Q: What does one-shot HSE06 on r²SCAN+rVV10 orbitals and geometries give for an isolated slab with 2 metal-atom layers built from bulk P42/nmc ZrO2 in the (001) orientation (H2O adsorbed on both surfaces at 2 per 26 Å² each, indexed to lattice parameters 3.6, 3.6 and 5.2 Å) (remark: the same calculation in r2SCAN+rVV10 missed its lab check; it may have no barrier to the lower form; only metastable)?
A: The surface energy (mean of both faces, relative to the crystal and free H2O at 0 K) is 0.1 J/m2 and the energy change from the bare film (per H2O taken up, negative if favorable) is -0.838 eV.

Q: What does r²SCAN+rVV10 give for a free-standing α-Ga2O3(11-20) thin film (corundum, R-3c, 10 cation layers) (Miller indices referred to a 5.0 × 5.0 × 13.4 Å cell, clean surface) (remark: not checked against measurements)?
A: The surface energy (mean of both faces) is 1.9 J/m2, the energy relative to the bulk β (C2/m) phase is 229.1 meV per cation, the energy of the crystal that it was cut from relative to the bulk β (C2/m) phase is -1.3 meV per cation and the magnitude of the difference between its faces' vacuum levels is 0.00 eV.